r²SCAN run on cubic ZrNbW4 (F-43m) finished: average QTAIM atomic volume of Zr = 13.7 Å^3, average QTAIM atomic volume of Nb = 15.9 Å^3, average QTAIM atomic volume of W = 19.5 Å^3
r²SCAN run on Ti2ZnGe3 (Amm2) finished: unscreened free-electron (Drude) plasma energy = 4.03 eV, smallest principal value of unscreened ħω_p = 3.20 eV, lowest bulk plasmon energy = 17.77 eV, solar absorptivity of the opaque material = 45 %, visible light transmittance of a 10 nm film = 19 %, spectral width of the indefinite-permittivity range = 0.00 eV
r2SCAN+rVV10 run on monoclinic RbSnI2Br (P2_1/m) finished: effective electron mass at 2° to the a direction = 0.21 mₑ, electron m* (∥ b) = 1.4 mₑ, electron effective mass along a direction 2° from the reciprocal axis c* = 4.2 mₑ
r2SCAN+rVV10 run on monoclinic C18H22Cl4N10O3Re2 (C2/m) finished: Cl quadrupolar coupling magnitude = 30.1 MHz, highest nuclear quadrupole resonance frequency of chlorine = 15.1 MHz
r²SCAN run on trigonal Y2ZnGa3 (P3m1) finished: reflectance (λ = 450 nm) = 49 %, reflectance (λ = 550 nm) = 53 %, reflectance (λ = 633 nm) = 52 %, reflectance (λ = 650 nm) = 51 %
r²SCAN run on hexagonal Mg3Ru2ZnSn3 (P-62m) finished: plasma energy = 3.65 eV, vF,rms = 5.66 ×10⁵ m/s, ρ0 × λ = 22.5 ×10⁻¹⁶ Ω m², smallest intraband plasma frequency = 3.35 eV, maximum Drude plasma frequency = 4.17 eV, best-axis ρλ = 18.5 ×10⁻¹⁶ Ω m²
r²SCAN run on tetragonal PtAlTaO6 (P4_2nm) finished: Ta quadrupolar coupling magnitude = 964 MHz, highest nuclear quadrupole resonance frequency of tantalum = 199 MHz
r²SCAN run on rhombohedral Na3Tl3IrO8 (R-3m) finished: magnetization = 0.055 T, spin polarization ratio at the Fermi level = -100 %
r²SCAN run on MgAg6Zn6 (Immm) finished: occupation n_4d per Ag atom = 9.9, occupied Ag 4d band center relative to the Fermi level = -5.15 eV, occupation n_3d per Zn atom = 10, occupied Zn 3d band center relative to the Fermi level = -7.79 eV
r2SCAN+rVV10 run on CoIn2Se4 (I-4) finished: first-neighbor distance r(Co–Se) = 2.41 Å, first-neighbor distance r(In–Se) = 2.60 Å
HSE run on hexagonal NbSeS (P-6m2) finished: largest unsigned sphere-projected magnetic moment among niobium sites = 0.58 μB
r2SCAN+rVV10 run on rhombohedral Rb4YAc3S8 (R-3m) finished: first-neighbor distance r(Y–S) = 2.83 Å, first-neighbor distance r(Ac–S) = 2.98 Å, first-neighbor distance r(Rb–S) = 3.34 Å